α-cristobalite SiO2(101) with 4.9 single silanols per nm², band of the symmetric Sn-N stretch of N bonded to two C and Sn (mixed with the skeletal bend at N bonded to two C and Sn; one mode per cell) at the reacting site after the step O-SiMe3* + Sn(NMe2)4 → O-Sn(NMe2)3* + SiMe3(NMe2) (earlier: SiMe3(NMe2) binds at O-H and loses NMe2 as HNMe2), 1.6 nm² cell by r2SCAN+rVV10 (remark: not checked against measurements; the product may have lower forms) -> IIR per cell (E ⊥ surface) 0.5 km/mol